crystal	symmetry	case	method	remark	result
vapor-phase exchange reaction of WCl₅ with SiH₃N(CH₃)₂ yielding W(N(CH₃)₂)Cl₄ and SiH₃Cl	-	-	r2SCAN-D4//ωB97X-D3(BJ)	not checked against measurements; strong spin-orbit coupling is left out	reaction enthalpy at 298 K -70.6 kJ/mol
*H₂O + *F → *HF + *OH on Rh(211)	-	-	RPBE//rev-vdW-DF2	not checked against measurements	reaction energy (each species adsorbed separately) 0.12 eV
a free-standing (0001) film of 8 cation layers cut from α (corundum, R-3c) Al2O3	-	indexed on a 4.8 × 4.8 × 13.0 Å cell, with 1 NH3 taken up on each face per 20 Å² cell	r2SCAN+rVV10	not checked against measurements	change from the bulk in the spacing between cation layers 1 and 2 (counted from the surface, mean of both faces) -16.1 %; change from the bulk in the spacing between cation layers 2 and 3 (counted from the surface, mean of both faces) 3.3 %; change from the bulk in the spacing between cation layers 3 and 4 (counted from the surface, mean of both faces) 0.2 %; change from the bulk in the spacing between cation layers 4 and 5 (counted from the surface, mean of both faces) -0.3 %
dissociative electron attachment to gas-phase RhF(OH) yielding Rh(OH)⁻ + F	-	-	r2SCAN-D4//ωB97X-D3(BJ)	not checked against measurements; a ground state's spin is unsure	thermochemical threshold energy at 0 K 3.42 eV
anatase titanium(IV) oxide	I4₁/amd	Fe dopant on a Ti site (Fe_Ti), charge +2, spin 2, about Cs symmetry, nucleus: O with 1 Fe at 1.84 Å and 2 Ti at 1.98 Å, 1.84 Å from the atom with the most spin	HSE06 hybrid DFT	a lower, rearranged state exists	net p spin on the atom (in its PAW sphere) 0.006 electrons
hydroxylated monoclinic ZrO₂ (1̄11) surface with a bridging OH density of 4.5 nm⁻²	-	reaction O-H* + Hf(NMe2)4 → O-Hf(NMe2)3* + HNMe2 (Hf(NMe2)4 = tetrakis(dimethylamido)hafnium), cell footprint 1.33 nm²	optB88-vdW//r2SCAN+rVV10	not checked against measurements; the gaseous product is hardly bound there	reaction energy (from the separated reactants to the adsorbed products) -2.97 eV
alpha-quartz silicon(IV) oxide	-	Nb dopant on a Si site (Nb_Si), defect charge of +1	r2SCAN meta-GGA	such values missed their lab check	initial-state O 1s binding-energy shift from the perfect crystal (mean over 4 atoms 1.8 Å from the defect's centre) 1.90 eV; initial-state O 1s binding-energy shift from the perfect crystal (mean over 2 atoms 3.5 Å from the defect's centre) 0.88 eV; initial-state O 1s binding-energy shift from the perfect crystal (mean over 2 atoms 3.6 Å from the defect's centre, the lower in value of 2 sorts there) 0.91 eV; initial-state O 1s binding-energy shift from the perfect crystal (mean over 2 atoms 3.6 Å from the defect's centre, the higher in value of 2 sorts there) 0.98 eV; initial-state O 1s binding-energy shift from the perfect crystal (one atom 4.0 Å from the defect's centre) 0.66 eV
wurtzite Al0.67Sc0.33N with Ca on 8.33% of the cation sites and O on 8.33% of the anion sites	-	stress-free, one quasi-random Al28Sc16Ca4N44O4 cell	r2SCAN+rVV10	-	density 3.351 g/cm³; effective polar phonon frequency (perpendicular to c) 578 cm-1; effective polar phonon frequency (along c) 467 cm-1
Mg-for-Ta substitution in amorphous Ta₅₀Si₂₀N₃₀	-	averaged over the different sites	RPBE on r2SCAN geometries	not checked against measurements; a learned potential made the glass	substitution energy (against bulk Mg and bulk Ta) 0.72 eV
amorphous phase of In-Ga-Zn-O with 3:1:2 cation stoichiometry	-	O atom (neighbours Ga at 1.84 Å (which has 5 O), In at 2.07 Å (4 O), In at 2.15 Å (6 O); 3.86 Å from the defect) at interstitial H (charge -1; as H on metal; nearest metals Zn at 1.7 Å, In at 1.9 Å, In at 2.8 Å, Zn at 3.0 Å and Zn at 3.2 Å)	HSE06 on r2SCAN geometries	such values missed their lab check; a learned potential made the glass; usually not the lowest form at this charge; includes a lasting rearrangement of the glass	quadrupole coupling C_Q of ¹⁷O 5.11 MHz; field-gradient asymmetry η 0.27
bare, unpassivated NiSi(010) (space group No. 62, Pnma setting, b shortest)	-	Si atom (in H7NSi3; bonded to 3 H and N) of reacted trisilylamine (split into H7NSi3 (on Ni and Si), H (on Si) and H (on Ni)), coverage = 0.89/nm2	PBEsol ΔSCF on r2SCAN+rVV10 geometries	its lab check passed, but had no case like this; the thin slab distorts; the surface is metastable, as it has a lower form; other products may be lower	core-level Si 2p3/2 binding energy (from the Fermi level, calibrated to one measured line) 101.15 eV; core-level Si 2p3/2 binding-energy shift (relative to the substrate's own line) 1.38 eV
Hf(OMe)4 adsorbed on bare Cu2O(111)	-	adsorbed as the whole molecule, 0.81 per square nanometre	HSE06-D3//r2SCAN+rVV10	not checked against measurements; counts from the monomer, though the vapour can be largely dimers	adsorption energy (negative if bound) -3.67 eV